Computed values

Within PET-OMat-S (machine-learned potential), TaIr in I41/amd is found to have a bulk modulus of 267 GPa.

Within GGA-PBEsol, TiFe₂Zn₂₀ in Fd-3m, no. 227 is found to have a bulk modulus of 116 GPa.

Sn₃Ge₃Se₄Te₂ in Cm, no. 8 was studied in DFT-LDA, where its bulk modulus equals 44 GPa.

Ca2Au2MgZn3Ga2 in C2 was studied in r²SCAN, where its bulk modulus equals 49 GPa.

Within MACE-MPA-0 (machine-learned potential), Zr₄PdPt₃Ge₄ in Pm, no. 6 is found to have a bulk modulus of 169 GPa.

Within HSE06+D3, NaAgTeI₆ in R3, no. 146 is found to have a bulk modulus of 9 GPa.

Within MACE-MPA-0 (machine-learned potential), FeCo₃Ni₃ in P6₃/m, no. 176 is found to have a bulk modulus of 198 GPa.

RbKAu₂S₂ in Amm2, no. 38 was studied in GGA-PBEsol, where its bulk modulus equals 15 GPa.

Within GGA-PBEsol, RbAu₃Se₂ in P-3m1, no. 164 is found to have a bulk modulus of 16 GPa.

CsRbY₂Se₄ in P-6m2, no. 187 was studied in SevenNet-0 (machine-learned potential), where its bulk modulus equals 33 GPa.

BaMg₅Al₂ in Immm, no. 71 was studied in GGA-PBEsol, where its bulk modulus equals 37 GPa.

Within PET-OMat-S (machine-learned potential), TaPd₃ in Pmmn, no. 59 is found to have a bulk modulus of 209 GPa.

Within PET-OMat-S (machine-learned potential), Pb₅Se₄Te in Immm, no. 71 is found to have a bulk modulus of 43 GPa.

HfZr₃Sb₂P₂ in P3m1, no. 156 was studied in PET-OMat-S (machine-learned potential), where its bulk modulus equals 116 GPa.

Within MACE-MPA-0 (machine-learned potential), SrPtZn in P-6m2 is found to have a bulk modulus of 55 GPa.

Within PET-OMat-S (machine-learned potential), VPd₅ in Cmmm, no. 65 is found to have a bulk modulus of 173 GPa.

Within PET-OMAD-S (machine-learned potential), Mg₅Zr₂Ta₂ in Immm, no. 71 is found to have a bulk modulus of 60 GPa.

Ga₂GeBi in I-42d, no. 122 was studied in GGA-PBEsol, where its bulk modulus equals 49 GPa.

Within EAM (force field), Ti₆MoCu in I4/mmm, no. 139 (remark: doubtful: it relaxed to a cell whose proportions differ from the given one's by over 8%) is found to have a bulk modulus of 120 GPa.

Within PET-OMat-S (machine-learned potential), Hf3ZrTi2Ni2 in I4mm is found to have a bulk modulus of 118 GPa.

Within GGA-PBEsol, MnNi5 in P-62m is found to have a bulk modulus of 201 GPa.

Sc₂ZrCoCu₂Al₃ in Amm2, no. 38 was studied in GGA-PBEsol, where its bulk modulus equals 117 GPa.

Li₂PbMnCl₆ in R-3, no. 148 was studied in HSE, where its bulk modulus equals 29 GPa.

Within r²SCAN, Tl₂HgSe₂ in Pbam, no. 55 is found to have a bulk modulus of 16 GPa.